Formula	System	Theory	Remark	Binding energy (positive if they attract) (S_O(+4) + F_i(-1) → S_O–F_i(+3)) [eV]
monoclinic HfO2	F–S complex (F_{i}–S_{O})	DFT-HSE06	S_O–F_i(+3) can rearrange into a lower defect; S_O–F_i can rearrange into a lower defect; the host may rearrange around S_O–F_i(+3); F_i can rearrange into a lower defect	2.31